Computed values

Crystal  Symmetry  Case  Theory  Remark  Result
CF on the hydroxylated (1̄11) facet of monoclinic-phase ZrO₂ bearing 4.5 bridging OH nm⁻²  -  coverage 0.75 per nm², reacted: split into CO (with O from the surface, on Zr) and F (on Zr), 1 C-F bond opened  rev-vdW-DF2//r2SCAN+rVV10  not checked against measurements; other products may be lower  ΔE_ads, reactive, from the gas phase (exothermic < 0) -3.62 eV
normal-density amorphous SiO₂ generated by bond switching  -  one Kr atom, at the migration bottleneck of one glass model, inside a ring with 7 Si and 7 O members, centred 2.3 Å from the nearest atom before gas insertion, tightest contact 2.68 Å from guest Kr to host O  r2SCAN+rVV10  the glass is a bond-switching model  hop length d over the migration barrier 4.4 Å; largest shift in position of a glass atom from before to after the hop 0.5 Å; energy barrier for that single jump from its higher-energy side at coarser settings 0.71 eV; saddle-point energy of that single hop relative to its lower-energy endpoint (lower-precision settings) 0.88 eV
aqueous conversion of [Sn(HO2)(OH)3(H2O)2] (octahedral, singlet, ligand bound by 1 O, protonated at O) to [Sn(HO2)(OH)3(H2O)] (trigonal bipyramidal, singlet, ligand bound by 1 O, protonated at O)  -  balanced by liquid water; ligand, in any protonation state: peroxide  ωB97M-V/SMD//B3LYP-D4 with no outer waters  not checked against measurements  standard Gibbs free energy change at 25 °C 9.4 kJ mol⁻¹
uncovered (111) face of rhodium  -  C atom (bonded to 3 C and Ru; C-C 1.45 to 1.51 Å, C-Ru 2.29 Å) of intact adsorbed Ru(EtCp)2, adsorption density 1.01 nm⁻²  PBEsol ΔSCF on r2SCAN+rVV10 geometries  not checked against measurements; partly dissociated, with a bond stretched by over 18%  core-level C 1s binding-energy shift (relative to C bonded to 3 C and Ru in gaseous Ru(EtCp)2, after adding the adsorbate-free surface's work function) -0.71 eV
W  Im3̄m  Ta on W's site at the top of the slip by 1/2[11-1] on (112)  DFT (r2SCAN)  -  Bader charge of Ta at the site nearest the fault plane 0.75 e; shortest interatomic distance from Ta at the site adjacent to the fault plane (closest site) 2.748 Å; Q_Bader(Ta), far from the fault 0.81 e; dNN(Ta) far from the fault 2.762 Å; ΔV_rel at a site remote from the fault plane 1.6 Å^3
the gas-phase reaction Sn(OH)2 → Sn(OH) + OH  -  -  a collision-limit estimate on ωB97M-V//PBE0-D3(BJ)  not checked against measurements  log10 of an upper bound on the high-pressure rate constant in s⁻¹ at 200 °C -26.5; log10 of an upper bound on the high-pressure rate constant in s⁻¹ at 300 °C -18.9; log10 of an upper bound on the high-pressure rate constant in s⁻¹ at 400 °C -13.5
SiH3(NMe2) adsorbed on bare Al(111)  -  adsorbed without dissociation, 0.91/nm²  r2SCAN+rVV10  some Bader basins are ill defined  q_ads (Bader, net) -0.14 e
reaction LaOBr(g) → LaBr(g) + O(g)  -  -  B2GP-PLYP-D3(BJ)//ωB97X-D3(BJ)  not checked against measurements; a ground state's spin is unsure  bond strength (BDE, 0 K) 7.61 eV
the aqueous cleavage of the Si-O bond of Si(OH)3-OSiH3 (a cluster model of SiO2) by acid hydrolysis with H3O⁺  -  2 further explicit waters, etchant at 1 mol/L, associative path  DLPNO-CCSD(T)/CBS//B3LYP-D4 plus ωB97M-V/SMD solvation  this method missed its lab check; probably too high, as the hydronium must stay beside the bond  activation free energy at 25 °C (largest rise from the reactants or any earlier minimum) 85.8 kJ mol⁻¹; log10 of the Eyring rate constant per bond (s⁻¹) at 25 °C and 1 M etchant -2.2
HfZrO4  Pc  interstitial H next to interstitial O, polar orthorhombic phase, Hf and Zr in alternate (001) planes, charge -1, at a 3-fold site of O, C1 symmetry, atom: the defect's O, with 1 H, 1 Hf, 2 Zr and 4 O as neighbours  DFT (r2SCAN)  further local modes may be missing  on-site force constant along the stiffest axis (all other atoms fixed) 48.2 eV/Å²; intermediate principal value of the onsite force-constant tensor Φii (all other atoms clamped) 18.4 eV/Å²; minimum principal value of the onsite force-constant tensor Φii (all other atoms clamped) 11.3 eV/Å²
Si₀.₅Ge₀.₅(100) surface with OH bound to the Si atom and H to the Ge atom of each dimer, on alternating sides of the row  -  O atom (in CO2; bonded to C; accepting an H bond from O) of reacted CO2 (inserted into a surface Ge-Si bond), adsorption density 0.82 nm⁻²  r2SCAN ΔSCF on r2SCAN+rVV10 geometries  not checked against measurements; one random arrangement of the alloy; other products may be lower  initial-state contribution to the O 1s core-level shift relative to O bonded to C in gas-phase CO₂ -2.00 eV
H-Si(100) surface (2×1, 1 H on each dimer atom)  -  etch step (*Si)2(*SiH)SiBr + HBr(g) → (*Si)2SiBr2 + *SiH2 (HBr breaking the Si-Si dimer bond), periodic slab with a lateral area of 1.18 nm²  r2SCAN+rVV10  not checked against measurements  product energy minus the sum of the isolated reactant energies -0.58 eV
polar orthorhombic (Pca21) Hf0.5Zr0.5O2 with Lu on 6.25% of the cation sites and Ta on 6.25% of the cation sites  -  stress-free, one quasi-random Hf14Zr14Lu2Ta2O64 cell, uniform polarization reversal with the polar and spacer layers swapping roles  DFT (r2SCAN)  the same calculation in r2SCAN+rVV10 missed its lab check; another path to the same state is lower; real films switch at far lower fields  Ec,int from the path's maximum slope, forward direction 12.2 MV/cm; intrinsic Ec from the steepest slope of the path (backward) 12.0 MV/cm
amorphous InGaZnO4 of low density (5.24 g/cm³)  -  O atom (bonded to 2 Ga and 1 Zn at 1.83 to 1.96 Å), defect-free, quenched sample 7  DFT (r2SCAN)  such values missed their lab check; a learned potential made the glass  C_Q (e²qQ/h) of ¹⁷O 5.02 MHz; quadrupolar asymmetry 0.70
wurtzite Al₀.₇₅Sc₀.₂₅N with 4.17% Mg and 4.17% Hf on the cation sublattice  -  zero pressure, one Al₃₂Sc₁₂Hf₂Mg₂N₄₈ SQS  r2SCAN+rVV10  -  density (ρ) 3.739 g cm⁻³; effective frequency of polar phonons polarised perpendicular to c 614 cm⁻¹; effective IR-active phonon frequency for E ∥ c 498 cm⁻¹
NiCp2 adsorbed on Si-terminated NiSi2(111)  -  -  rev-vdW-DF2  -  d_min(C–Si), adsorbate C to surface Si 2.00 Å; max. Ni-C bond length (adsorbate) 2.14 Å; longest C-C bond length in the adsorbate 1.59 Å